## Ge₂PbSi in P4̄m2, No. 115, ε_[100] = +2.4%, uniaxial
PET-OMat-S (machine-learned potential) results
volume: 27 Å^3/atom

## HgTe₆Zn₅ in Cm, No. 8, biaxial ε_∥ = -1%, (100) plane
Stillinger-Weber (force field) results
volume: 29 Å^3/atom